Calculated properties

Crystal	Symmetry	Method	Result
MgBeZn2O4	P3m1	HISS+SOC	calculated bandgap 4.56 eV
NbWMoO9	P3m1	PET-OMat-S (machine-learned potential)	volume per atom 14.9 Å3/atom